Calculated properties

[PBEsol ΔSCF on HSE06+D3(BJ) geometries] amorphous HfO₂/monolayer WSe₂ stack, W atom (bonded to 1 H at 1.86 Å and 5 Se at 2.47 to 2.57 Å; bonded to the added H; 3.2 Å into the monolayer WSe2 from the other interface) at a Se vacancy with added 2 H (charge 0; 2.0 Å into the monolayer WSe2 from the interface) in a stack (remark: atoms' shifts narrowly missed their lab check; one small model of the interface): core-level W 4f binding-energy shift (relative to the same atom without the defect) = 0.07 eV, initial-state part of the W 4f shift (relative to the same atom without the defect) = 0.09 eV, final-state (screening) part of the W 4f shift (relative to the same atom without the defect) = -0.02 eV